Q: What does PBEsol give for structurally amorphous Ru₆₀W₁₅N₂₅ (formed by rapid cooling of the melt) (remark: a learned potential made the glass)?
A: The density of states at the Fermi level is 0.72 states/(eV atom).

Task: estimate the rev-vdW-DF2 result for S_Ru in Ru(0001) (site depth 2.1 Å).
Answer: height of S above the clean surface's top atoms -1.53 Å, displacement of S from the lattice site 0.52 Å, distance from S to the nearest Ru 2.27 Å, Bader charge of S -0.34 e and largest displacement of a host atom 0.09 Å

Task: estimate the transition-state theory on optB88-vdW//r2SCAN+rVV10 result for the reaction Ru(tmm)(CO)3 → Ru(tmm)(CO)2* + CO (Ru(tmm)(CO)3 = tricarbonyl(trimethylenemethane)ruthenium) at a full inhibitor layer of acetic acid (bound by AcOH + OH* → C2H3O2* + H2O; 5.4 per nm²), less one molecule per cell, on amorphous Al₂O₃ surface with an OH density of 7.2 nm⁻² (surface cell area 1.11 nm², p = 10 Pa) (remark: not checked against measurements; from a constrained structure, not a true saddle; one patch of a glass that a learned potential made; the reference layer relaxed to a lower form; the slab has a lower form; with estimated vibrations).
Answer: log10 of the rate constant of the reaction from the adsorbed state in s⁻¹ (250 °C) -17.8

Q: What does HISS give for near-interfacial V_O in an amorphous Al₂O₃/InGa₃Zn₂O₈ bilayer, both layers amorphous (5.0 Å from interface 1 in a-InGa₃Zn₂O₈, coordinated by 2 Ga and 2 Zn) (remark: one site in one model; a metastable level in HSE06; includes a wider rearrangement of the stack; the same calculation in HSE06 missed its lab check)?
A: The transition level above valence band of amorphous InGa3Zn2O8 (+1/0) is 2.64 eV.

Task: estimate the binary-encounter-Bethe (BEB) theory on Hartree-Fock orbitals with an ωB97M-V threshold result for gaseous Mg(NMe2)2 (name: bis(dimethylamido)magnesium) (remark: not checked against measurements).
Answer: total electron-impact ionization cross section at 8 eV 0.236 Å², total electron-impact ionization cross section at 10 eV 1.19 Å², total electron-impact ionization cross section at 12 eV 2.09 Å², total electron-impact ionization cross section at 15 eV 3.92 Å², total electron-impact ionization cross section at 20 eV 7.98 Å² and total electron-impact ionization cross section at 30 eV 13.8 Å²

Q: What does harmonic transition-state theory on RPBE//rev-vdW-DF2 give for CH₃NH* → CH₃* + NH* on Co(0001)?
A: The log10 of the forward rate constant in s⁻¹ (200 °C) is 0.0, the log10 of the forward rate constant in s⁻¹ (300 °C) is 2.3, the log10 of the forward rate constant in s⁻¹ (400 °C) is 3.9 and the log10 of the backward rate constant in s⁻¹ (300 °C, per site at unit coverages) is -1.3.

Q: What does HSE06 give for interstitial N in monoclinic HfO2 in P21/c (net spin 0 μB at charge -1 and 1 μB at charge -2) (remark: one charge is never the lowest (negative U); such values missed their lab check)?
A: The relaxation energy (charge -1, from the geometry of charge -2) is 3.04 eV.

Q: What does scalar-relativistic MP2 give for an isolated system of one neutral beryllium atom and one neutral tantalum atom (lowest electronic state found, head-on collision, vs. center-of-mass energy) (remark: not checked against measurements; lacks spin-orbit coupling, which matters here)?
A: The distance of closest approach (at 1 eV) is 1.764 Å, the distance of closest approach (at 3 eV) is 1.572 Å, the distance of closest approach (at 10 eV) is 1.295 Å, the distance of closest approach (at 30 eV) is 1.037 Å and the distance of closest approach (at 100 eV) is 0.789 Å.

Task: estimate the binary-encounter-Bethe (BEB) theory on Hartree-Fock orbitals with an ωB97M-V threshold result for gaseous InMe2(CH2Ph) (name: (benzyl)dimethylindium) (remark: not checked against measurements).
Answer: total electron-impact ionization cross section at 50 eV 24.0 Å², total electron-impact ionization cross section at 70 eV 25.3 Å², total electron-impact ionization cross section at 100 eV 24.6 Å², total electron-impact ionization cross section at 200 eV 19.6 Å², total electron-impact ionization cross section at 500 eV 11.6 Å² and total electron-impact ionization cross section at 1000 eV 7.08 Å²

Task: estimate the HSE06 (relaxed in HSE06) result for Cl_O in a-InGaZnO₄ (cooling rate 3 K/ps) (O site originally coordinated by three Ga at 1.89, 1.89 and 1.92 Å, Fermi level at the CBM, relative to ½Cl₂ and ½O₂) (remark: a learned potential made the glass; not checked against measurements; one site in one model; includes a lasting rearrangement of the glass).
Answer: formation energy (charge +1) 1.62 eV and formation energy (charge -1) 3.14 eV

Q: What does r2SCAN-D4//ωB97X-D3(BJ) give for ion-pair production in the gas phase (e + AuCl(C₂H₄) → Au(C₂H₄)⁺ + Cl⁻ + e) (remark: not checked against measurements)?
A: The thermochemical threshold energy at 0 K is 7.94 eV.

Q: What does ωB97M-V//ωB97X-D3(BJ) give for F atom elimination from AsFCl upon gas-phase electron capture to leave the AsCl⁻ anion (remark: not checked against measurements)?
A: The thermochemical threshold energy at 0 K is 3.07 eV.

Q: What does PBE0-D3(BJ)//ωB97X-D3(BJ) give for the gas-phase reaction Al(CH3)3 + Si(OH)(CH3)(OSiH3)2 → Al(OSi(CH3)(OSiH3)2)(CH3)2 + CH4 (second reactant: a molecular model of a silanol beside a methyl; surface modeled: a low-k organosilicate) (remark: not checked against measurements)?
A: The activation enthalpy at 298 K (from separated reactants, singlet path) is -41.0 kJ/mol.

Task: estimate the ωB97X-D3(BJ) result for the gas-phase reaction HfCl4 + Si(NH2)4 → Hf(NH2)Cl3 + SiCl(NH2)3 (second reactant: a molecular model of an amino group; surface modeled: silicon nitride).
Answer: Hf-Cl distance (reacting bond in the first reactant) 2.31 Å, Hf-Cl Mayer bond order (reacting bond in the first reactant) 1.17, Hirshfeld charge on the Hf in the first reactant 0.66 e, Si-N distance (reacting bond in the second reactant) 1.72 Å, Si-N Mayer bond order (reacting bond in the second reactant) 1.18 and Hirshfeld charge on the Si in the second reactant 0.46 e

Q: What does r2SCAN+rVV10 with HSE06 band edges give for Bi on S's site in 2H-WS2 in P63/mmc (in the growth that favours it most, with chemical potentials relative to the elements of 0 eV for Bi and -1.37 eV for S) (remark: not converged with the cell's size; the defect may not keep this charge in a larger cell; not checked against measurements)?
A: The formation energy with Fermi level at valence band top (charge +1) is 2.13 eV.

Q: What does r2SCAN give for monoclinic HfO₂ of space group P21/c doped with La (6.25% of cation sites) and Al (6.25% of cation sites), compensated by vacancies on 3.12% of O sites (relaxed lattice parameters and positions (zero stress), one Hf₂₈La₂Al₂O₆₂ SQS, no configurational averaging) (remark: not checked against measurements; the polar phase is strongly distorted)?
A: The energy relative to the polar Pca21 phase is -30.8 meV per formula unit.

Task: estimate the HSE06 on r2SCAN geometries result for a Zn atom (bonded to 4 O; 3.64 Å from the defect) at interstitial H (charge -1; as a hydroxyl; nearest metals Ga at 2.3 Å, Zn at 2.4 Å, Zn at 2.7 Å, Zn at 2.8 Å and In at 3.0 Å) in amorphous In-Ga-Zn oxide (In:Ga:Zn = 1:3:6) (remark: such values missed their lab check; a learned potential made the glass; metals trap two of the electrons, and in HSE06 such forms are almost never as stable as charge +1).
Answer: quadrupole coupling C_Q of ⁶⁷Zn 21.6 MHz

Task: estimate the PBEsol on r2SCAN+rVV10 geometries result for a perovskite superlattice with SrTiO₃ and BaZrO₃ layered parallel to the (110) plane (1 and 1 cation planes in turn, stress-free, space group Fmm2, pseudocubic axes a ≤ b) (remark: not checked against measurements).
Answer: mean Born effective charge of O along a -3.00 e, mean Born effective charge of O along b -3.00 e and mean Born effective charge of O along c -2.71 e

Task: estimate the RPBE result for the [001] symmetric tilt GB Σ13(320) of bcc-W (remark: the same calculation in r2SCAN missed its lab check).
Answer: grain boundary energy 2.276 J/m²

Q: What does CCSD(T)//ωB97X-D3(BJ) give for gaseous GeMeI2 (name: diiodo(methyl)germanium) (remark: not checked against measurements)?
A: The vertical ionization energy is 7.93 eV, the adiabatic ionization energy is 7.17 eV and the adiabatic electron affinity is 3.11 eV.

Task: estimate the PBE0-D3(BJ) result for the gas-phase reaction GaMe2(OiPr) → GaMe2(OH) + propene.
Answer: magnitude of the transition state's imaginary frequency 1790 cm-1, C-H distance in the transition state (breaking bond) 1.443 Å, O-C distance in the transition state (breaking bond) 1.823 Å and O-H distance in the transition state (forming bond) 1.206 Å

Q: What does ωB97X-D3(BJ) give for the gas-phase oxidative addition RhCp + HCl → RhHCpCl?
A: The Cl-H distance (broken bond, in the product) is 2.66 Å, the Cl-H Mayer bond order (broken bond, in the product) is 0.03, the Rh-Cl distance (new bond in the product) is 2.25 Å, the Rh-Cl Mayer bond order (new bond in the product) is 0.88, the Rh-H distance (new bond in the product) is 1.55 Å and the Rh-H Mayer bond order (new bond in the product) is 0.91.

Task: estimate the r2SCAN+rVV10//rev-vdW-DF2 result for the CH₃CCHC(CH₃)O/Mo(110) adsorption system (remark: the same calculation in rev-vdW-DF2 missed its lab check).
Answer: formation energy (against CH4(g), H2O(g) and H2(g)) 2.66 eV

Task: estimate the ωB97M-V//r2SCAN+rVV10 with a CCSD(T) cluster correction result for the reaction O-H* + SiH3(NiPr2) → O-SiH3* + HNiPr2 (first ligand exchange) on 2×1-reconstructed Ge(100) with OH and H sharing each dimer and no alternation of the OH side along the row (surface supercell of 1.28 nm²) (remark: not checked against measurements; the by-product is still bonded).
Answer: reaction energy (from the separated reactants to the adsorbed products, before desorption) -0.59 eV